| Compound | Space group | System | Functional | Result |
|---|---|---|---|---|
| Pd4Cu | I4/mmm | - | mBEEF | density of states within about 0.4 eV of the Fermi energy 1.391 states/eV per atom |
| Heusler FeCo2In | Fm-3m | - | r²SCAN | density of states within about 0.4 eV of the Fermi energy 0.670 states/eV per atom; spin polarization near the Fermi level -45.81 %; maximum local spin moment 3.029 μ_B |
| Ta10Ga6C | P-31m | neutral tantalum-site vacancy (V(Ta)) (site 2 of 3), 34 atoms per supercell | MGGAC | density of states within about 0.4 eV of the Fermi energy 0.427 states/eV per atom |
| UGa3 | Pm-3m | Cd substituting for Ga, 1 in 24 | rMS-RPBEl | density of states within about 0.4 eV of the Fermi energy 1.072 states/eV per atom; net magnetic moment of the simulation cell (spin only) 0.000 μ_B; maximum local spin moment 2.182 μ_B |
| Ta2Pt9Al | P4/mmm | niobium incorporated on the tantalum sublattice (Nb(Ta)), on 1 of 4 sublattice sites | HSE06 | density of states within about 0.4 eV of the Fermi energy 0.469 states/eV per atom |
| Sc3InO | R-3m | sulfur incorporated on the oxygen sublattice (S(O)), on 1 of 7 sublattice sites | r²SCAN | density of states within about 0.4 eV of the Fermi energy 0.702 states/eV per atom |
| β-Ti3Au | Pm-3n | Mo substituting for Au, 25% Mo | HSE06 | density of states within about 0.4 eV of the Fermi energy 0.905 states/eV per atom |
| Zr3IrRhNiAl3 | P3 | neutral antisite zirconium on the aluminum sublattice (Zr(Al)), 27 atoms per supercell | PBEsol | density of states within about 0.4 eV of the Fermi energy 0.595 states/eV per atom |
| Pd2B | Pnnm | - | rSCAN | density of states within about 0.4 eV of the Fermi energy 0.260 states/eV per atom |
| SrScP | P4/nmm | boron incorporated on the phosphorus sublattice (B(P)), on 1 of 8 sublattice sites | TM | density of states within about 0.4 eV of the Fermi energy 0.801 states/eV per atom |
| Ga7AlN6P2 | P3m1 | - | PBEsol | density of states within about 0.4 eV of the Fermi energy 0.072 states/eV per atom |
| Ti3Ta3Si4 | C2 | neutral titanium-site vacancy (V(Ti)) (site 1 of 2), 30 atoms per supercell | r²SCAN | density of states within about 0.4 eV of the Fermi energy 0.443 states/eV per atom |
| MgPt5Ga | P4/mmm | - | HISS | density of states within about 0.4 eV of the Fermi energy 0.519 states/eV per atom |
| Cr3Si-type Nb3Al | - | lutetium incorporated on the niobium sublattice (Lu(Nb)), 8.33% Lu substitution | PBEsol | density of states within about 0.4 eV of the Fermi energy 1.174 states/eV per atom |
| SrCa3FePtO8 | Amm2 | - | r²SCAN | density of states within about 0.4 eV of the Fermi energy 0.255 states/eV per atom; spin polarization near the Fermi level 10.70 %; maximum local spin moment 3.345 μ_B |
| WNi4 | C2/m | - | r2SCAN+rVV10 | density of states within about 0.4 eV of the Fermi energy 1.118 states/eV per atom; spin polarization near the Fermi level -53.10 %; maximum local spin moment 0.816 μ_B |
| Ti2AgAl5 | P4/mmm | iron incorporated on the aluminum sublattice (Fe(Al)) (next to 8 Al and 4 Ti), on 1 of 20 sublattice sites | r²SCAN | density of states within about 0.4 eV of the Fermi energy 0.422 states/eV per atom; spin polarization near the Fermi level -2.76 %; net magnetic moment of the simulation cell (spin only) 2.21 μ_B; maximum local spin moment 2.651 μ_B |
| Ca2Pt4CuSi3 | P-4m2 | neutral antisite copper on the platinum sublattice (Cu(Pt)) (site 3 of 3), 30 atoms per supercell | PBEsol | density of states within about 0.4 eV of the Fermi energy 0.496 states/eV per atom |
| Mg3Ni4P4 | C2/m | - | HSE06 | density of states within about 0.4 eV of the Fermi energy 0.288 states/eV per atom |
| A15 Cr3Si | - | copper incorporated on the chromium sublattice (Cu(Cr)), on 1 of 24 sublattice sites | TM | density of states within about 0.4 eV of the Fermi energy 0.728 states/eV per atom |
| Nb2Mn3Pt | R-3m | silver incorporated on the platinum sublattice (Ag(Pt)), on 1 of 4 sublattice sites | r²SCAN | density of states within about 0.4 eV of the Fermi energy 0.962 states/eV per atom |
| Hf3Co4Si4 | Immm | neutral antisite cobalt on the hafnium sublattice (Co(Hf)) (6-fold site), 33 atoms per supercell | HSE06 | density of states within about 0.4 eV of the Fermi energy 0.268 states/eV per atom; spin polarization near the Fermi level 4.39 %; net magnetic moment of the simulation cell (spin only) 13.11 μ_B; maximum local spin moment 1.795 μ_B |
| HfMoSi | P-62m | - | r²SCAN | density of states within about 0.4 eV of the Fermi energy 0.829 states/eV per atom |
| Ta4SiSe8 | F-43m | Sb substituting for Si, 1 in 4 | PBEsol | density of states within about 0.4 eV of the Fermi energy 0.548 states/eV per atom |
| Sc3Zn2Ga | P-3m1 | - | r2SCAN+SOC | density of states within about 0.4 eV of the Fermi energy 0.633 states/eV per atom |
| Co4NiSi5 | P4/m | - | r²SCAN | density of states within about 0.4 eV of the Fermi energy 0.391 states/eV per atom; spin polarization near the Fermi level -46.34 %; maximum local spin moment 0.819 μ_B |
| Ba2CuGe3 | Fmmm | neutral barium-site vacancy (V(Ba)) (next to 2 Cu and 10 Ge), 24 atoms per supercell | PBEsol | density of states within about 0.4 eV of the Fermi energy 0.432 states/eV per atom |
| TiNi6Al | P4/mmm | - | PBEsol | density of states within about 0.4 eV of the Fermi energy 0.789 states/eV per atom |
| HfTa2TiSi2 | Pmc2_1 | - | LDA | density of states within about 0.4 eV of the Fermi energy 0.581 states/eV per atom |
| CrRh2Ni5 | Pbam | - | HSEsol | density of states within about 0.4 eV of the Fermi energy 0.810 states/eV per atom |
| TiTa2Sb | P4_2/mmc | - | HSE06 | density of states within about 0.4 eV of the Fermi energy 0.741 states/eV per atom |
| Rh2Co5 | R-3m | - | LDA | density of states within about 0.4 eV of the Fermi energy 1.454 states/eV per atom; spin polarization near the Fermi level -21.01 %; maximum local spin moment 1.650 μ_B |